Compound	Space group	Theory	Result
15R-ZnS	R3m	r2SCAN	spontaneous polarisation 63.7 μC/cm²; switching barrier upper bound 292 meV/atom; polar well depth upper bound 292 meV/atom; ideal switching field upper bound 76.6 MV/cm; non-polar reference's energy above the crystal 292 meV/atom
ordered W0.5Mo0.5S2	P-6m2	r2SCAN+rVV10	spontaneous polarisation 0.0 μC/cm²
Ge2Ta2O7	Cmc21	r2SCAN	spontaneous polarisation 25.9 μC/cm²; switching barrier upper bound 61.6 meV/atom; polar well depth upper bound 61.6 meV/atom; ideal switching field upper bound 53.0 MV/cm; non-polar reference's energy above the crystal 61.6 meV/atom
strontium calcium tin oxide (Sr3CaSn4O12)	Pm	r2SCAN	spontaneous polarisation 2.1 μC/cm²; switching barrier upper bound 24.0 meV/atom; polar well depth upper bound 24.0 meV/atom; ideal switching field upper bound 211 MV/cm; non-polar reference's energy above the crystal 24.0 meV/atom
calcium zinc oxide (Ca4ZnO5)	I4	r2SCAN	spontaneous polarisation 12.0 μC/cm²; switching barrier upper bound 3.4 meV/atom; polar well depth upper bound 3.4 meV/atom; ideal switching field upper bound 5.3 MV/cm; non-polar reference's energy above the crystal 3.4 meV/atom
WNa5O4N	Cmc21	r2SCAN	spontaneous polarisation 9.7 μC/cm²; switching barrier upper bound 3.7 meV/atom; polar well depth upper bound 3.7 meV/atom; ideal switching field upper bound 7.0 MV/cm; non-polar reference's energy above the crystal 3.7 meV/atom
thallium zinc iodide (Tl2ZnI4)	P21	r2SCAN+rVV10	spontaneous polarisation 6.8 μC/cm²; switching barrier upper bound 3.7 meV/atom; polar well depth upper bound 3.7 meV/atom; ideal switching field upper bound 3.5 MV/cm; non-polar reference's energy above the crystal 3.7 meV/atom
thallium sulfide (Tl2S)	P31m	r2SCAN+rVV10	spontaneous polarisation 3.5 μC/cm²; switching barrier upper bound 0.2 meV/atom; polar well depth upper bound 0.2 meV/atom; non-polar reference's energy above the crystal 0.2 meV/atom
bismuth zinc titanium oxide (Bi2ZnTiO6)	I4mm	r2SCAN	spontaneous polarisation 153 μC/cm²; switching barrier upper bound 230 meV/atom; polar well depth upper bound 230 meV/atom; ideal switching field upper bound 34.9 MV/cm; non-polar reference's energy above the crystal 230 meV/atom
Ca3La4O9	R3	r2SCAN	spontaneous polarisation 19.0 μC/cm²; switching barrier upper bound 8.1 meV/atom; polar well depth upper bound 8.1 meV/atom; ideal switching field upper bound 6.0 MV/cm; non-polar reference's energy above the crystal 8.1 meV/atom
bismuth manganese scandium oxide (Bi4Mn3ScO12)	C2	r2SCAN+U	spontaneous polarisation 0.0 μC/cm²; switching barrier upper bound 47.3 meV/atom
calcium bismuth oxide (CaBiO3)	R3	r2SCAN	spontaneous polarisation 61.2 μC/cm²; switching barrier upper bound 51.2 meV/atom; polar well depth upper bound 26.3 meV/atom; ideal switching field upper bound 30.4 MV/cm; non-polar reference's energy above the crystal 26.3 meV/atom
nickel palladium titanium oxide (Ni2PdTiO6)	R3	r2SCAN+U	spontaneous polarisation 90.1 μC/cm²; switching barrier upper bound 159 meV/atom; polar well depth upper bound 56.3 meV/atom; ideal switching field upper bound 87.2 MV/cm; non-polar reference's energy above the crystal 56.3 meV/atom
gadolinium aluminum oxide (Gd3AlO6)	Cmc21	r2SCAN	spontaneous polarisation 29.6 μC/cm²; switching barrier upper bound 66.5 meV/atom; polar well depth upper bound 43.3 meV/atom; ideal switching field upper bound 71.6 MV/cm; non-polar reference's energy above the crystal 43.3 meV/atom
YSiBO5	P31	r2SCAN	spontaneous polarisation 4.2 μC/cm²; switching barrier upper bound 17.1 meV/atom; polar well depth upper bound 17.1 meV/atom; ideal switching field upper bound 104 MV/cm; non-polar reference's energy above the crystal 17.1 meV/atom
lanthanum magnesium tantalum nitride (LaMg2TaN4)	Pmn21	r2SCAN	spontaneous polarisation 93.8 μC/cm²; switching barrier upper bound 80.2 meV/atom; polar well depth upper bound 80.2 meV/atom; ideal switching field upper bound 27.0 MV/cm; non-polar reference's energy above the crystal 80.2 meV/atom